Simulation summary

| compound | case | theory | remark | result |
|---|---|---|---|---|
| bare Pt(111) | reaction MoO2Cl2 → MoO2Cl* + Cl* at a full inhibitor layer of trimethoxy(propyl)silane (bound by Si(nPr)(OMe)3 → SiC6H15O3* + ½ H2; 1.8 per nm²), less one molecule per cell,, 1.67 nm² cell | r2SCAN+rVV10 | not checked against measurements; an unconfirmed saddle | transition-state level, with the zero of energy at the separated reactants -2.19 eV; transition-state destabilization by the inhibitor (positive if raised), inhibited minus uninhibited surface at their respective best sites -0.60 eV |
| a-Al2O3 with an OH site density of 7.2 sites/nm² | reaction O-H* + HfCl4 → O-HfCl3* + HCl at a full inhibitor layer of butylphosphonic acid (bound by BuPO3H2 + OH* → PC4H10O3* + H2O; 5.4 per nm²), supercell area of 1.11 nm² | r2SCAN+rVV10 | not checked against measurements; from a constrained structure, not a true saddle; one patch of a glass that a learned potential made; the reference layer relaxed to a lower form; the slab has a lower form | transition-state level, with the zero of energy at the separated reactants 6.11 eV; activation barrier from the adsorbed state 6.52 eV; transition-state destabilization by the inhibitor (positive if raised), inhibited minus uninhibited surface at their respective best sites 7.80 eV |
| ZrO2 glass | reaction Zr-O + H2 → Zr-H + H-O of one molecule with one Zr-O bond, for one 2.07 Å Zr–O bond chosen for its low-energy transition state, attacked Zr coordinated by 6 O, leaving O by 3 Zr, Zr–O–Zr angles 126° and 129° to that bond | r2SCAN+rVV10 | barely checked against measurements; a learned potential made the glass; other bonds change too; probably about 0.2 eV too low, to judge by coupled cluster on molecules; the search is unsure in glasses with a metal; the attacked bond doesn't fully break; a higher saddle may lie on the way | energy of the activated complex relative to the free gas and the bare glass 0.85 eV; E_act with respect to the molecule's most favorable state next to the bond 0.37 eV |
| bare TiN(100) | reaction MoO2Cl2 → MoO2Cl2* (between the inhibitors) at a full inhibitor layer of pivalic acid (bound by tBuCOOH → C5H9O2* + ½ H2; 3.9 per nm²), less one molecule per cell,, 1.78 nm² cell | optB88-vdW//r2SCAN+rVV10 | not checked against measurements; the top may be a constrained point on the way into the layer | transition-state level, with the zero of energy at the separated reactants -0.34 eV |
| bare Ru(0001) | reaction HfCp(NMe2)3 → C11H22HfN3* + H* (by C-H scission; HfCp(NMe2)3 = (cyclopentadienyl)tris(dimethylamido)hafnium) at a full inhibitor layer of butanoic acid (bound by nPrCOOH → C4H7O2* + ½ H2; 6.3 per nm²), less one molecule per cell,, 1.57 nm² cell | r2SCAN+rVV10 | not checked against measurements; from a constrained structure, not a true saddle | transition-state level, with the zero of energy at the separated reactants 4.37 eV; activation barrier from the adsorbed state 5.04 eV; transition-state destabilization by the inhibitor (positive if raised), inhibited minus uninhibited surface at their respective best sites 7.43 eV |
| SiOCH model surface of methylated a-SiO2 (2.8 Si-CH3/nm², 1.4 OH/nm²) | reaction O-H* + Ru(EtCp)2 → O-Ru(EtCp)* + EtCpH (Ru(EtCp)2 = bis(ethylcyclopentadienyl)ruthenium) at a full inhibitor layer of (dimethylamino)trimethylsilane (bound by SiMe3(NMe2) + H* → SiC3H9* + C2H7N; 0.7 per nm²), supercell area of 1.45 nm² | HSE06-D3(BJ)//r2SCAN+rVV10 | not checked against measurements; one patch of a glass that a learned potential made; the slab may have a lower form | transition-state level, with the zero of energy at the separated reactants 1.90 eV; activation barrier from the adsorbed state 2.73 eV; transition-state destabilization by the inhibitor (positive if raised), inhibited minus uninhibited surface at their respective best sites 0.66 eV; E(adsorbed products) − E(separated reactants) 1.20 eV; reaction energy from the separated reactants to the separated products 2.47 eV |
| pristine W(110) | reaction Mo(PhEt)2 → C16H19Mo* + H* (by C-H scission; Mo(PhEt)2 = bis(ethylbenzene)molybdenum), supercell area of 1.13 nm² | RPBE//r2SCAN+rVV10 | r2SCAN+rVV10 missed its lab check on barriers; a structure isn't fully relaxed; crowded by its periodic images | transition-state level, with the zero of energy at the separated reactants 0.04 eV |
| a-Si3N4 with 4.3 NH2/nm² and 4.3 NH/nm² | reaction N-H* + HfCp(NMe2)3 → N-Hf(C5H5)(NMe2)2* + HNMe2 (HfCp(NMe2)3 = (cyclopentadienyl)tris(dimethylamido)hafnium) at a full inhibitor layer of trichloro(propyl)silane (bound by Si(nPr)Cl3 + H* → SiC3H7Cl2* + HCl; 2.6 per nm²), less one molecule per cell,, supercell area of 1.16 nm² | rev-vdW-DF2//r2SCAN+rVV10 | not checked against measurements; its edge-sharing tetrahedra may be unusually reactive; one patch of a glass that a learned potential made; the slab has a lower form | transition-state level, with the zero of energy at the separated reactants 1.27 eV; activation barrier from the adsorbed state 1.93 eV; transition-state destabilization by the inhibitor (positive if raised), inhibited minus uninhibited surface at their respective best sites 1.57 eV; E(adsorbed products) − E(separated reactants) 1.28 eV; reaction energy from the separated reactants to the separated products 0.73 eV |